PBEsol+U predicts that Ti2ZrBa3O9 (P-3m1, No. 164) has a calculated smallest direct gap of 2.517 eV. DD-RSH-CAM predicts that Ca2SnO4 (I4/mmm) has a calculated smallest direct gap of 6.382 eV. When Ca2SnO4 (Pbam) is measured, the band gap is 5.05 eV. r²SCAN-L predicts that HgO (P3221) (+1.5% biaxial strain in the (10-10) plane) has a calculated smallest direct gap of 1.678 eV. LDA predicts that XeF4 (I4/m, No. 87) (P = 4 GPa) has a calculated smallest direct gap of 3.222 eV. GLLB-SC predicts that S (C2/c, No. 15) (+0.75% equibiaxial strain in (100)) has a calculated smallest direct gap of 3.704 eV. DD-r²SCANH predicts that SnGeO4 (I41/amd, No. 141) has a calculated smallest direct gap of 4.005 eV. B3PW91 gives Ca2Si3O8 (C2/m) a calculated smallest direct gap of 6.951 eV and a median energy of the optical transitions of 14.94 eV. HSE predicts that CdGe4Se5 (I4/mmm) (remark: doubtful: the k-points may have missed a band edge, or a crossing of bands) has a calculated smallest direct gap of 0.616 eV. M11 predicts that orthorhombic-I HfO2 (Pbca, No. 61) (+1.5% [001]/[010] shear strain) has a calculated smallest direct gap of 11.98 eV. When unstrained HfO2 (phase not stated) is measured, the smallest direct gap is 5.9 eV. HSE gives BeCd5S5Te (P3m1, No. 156) a calculated smallest direct gap of 0.749 eV and a hole mass (harmonic mean over directions) of 0.337 m_e. GFN1-xTB (tight binding) gives B2PAs (R3m) (-2.4% biaxial strain in the (10-10) plane) a calculated smallest direct gap of 2.483 eV. rVV10 gives C3F5AuClN (P21/m) a calculated smallest direct gap of 2.768 eV.